{"formula": "Ti3GaN (titanium gallium nitride)", "sg": "P4/mbm", "case": "(100) slab, slab thickness = 8.5 Å", "xc": "DFT (PBEsol)", "work function [eV]": 2.8}
{"formula": "YAlGeO5", "sg": "Pbam", "case": "N substituting for O (N(O)) (next to 2 Ge), 1 out of 20", "xc": "N12", "net spin moment of the cell [μB]": 1, "largest spin moment on one atom [μB]": 0.544}
{"formula": "Heusler TiNi2Sn(110) surface", "case": "slab thickness = 4.3 Å", "xc": "SevenNet-l3i5 (machine-learned potential)", "surface energy [J/m2]": 0.9}
{"formula": "Cs2NaMnH6 (cesium sodium manganese hydride)", "sg": "P-3m1", "case": "(11-20) slab, slab thickness = 12.4 Å", "xc": "r2SCAN+rVV10", "largest spin moment on one atom [μB]": 1.717}
{"formula": "Ba2MgSeO6", "sg": "Fm-3m", "xc": "HSE06 hybrid DFT", "formation energy [eV/atom]": -2.1}
{"formula": "Ta2AlC", "sg": "R3m", "case": "(11-20) surface, 4.6 Å film", "xc": "DFT (PBEsol)", "density of states within about 0.2 eV of the Fermi level [states/eV per atom]": 0.629}
{"formula": "WTi2O6", "case": "(10-10) film, about 13 Å thick (on the ordered crystal's own axes)", "xc": "DFT (PBEsol)", "density of states within about 0.2 eV of the Fermi level [states/eV per atom]": 0.567, "largest spin moment on one atom [μB]": 0.000}
{"formula": "Ba4InO (barium indium oxide)", "sg": "I4_1/a", "case": "(001) slab, slab thickness = 13.5 Å", "xc": "r2SCAN meta-GGA", "mean distance to the nearest neighbour [Å]": 2.705, "distance between the film's outermost nuclei [Å]": 12.05, "shortest distance between two atoms [Å]": 2.483}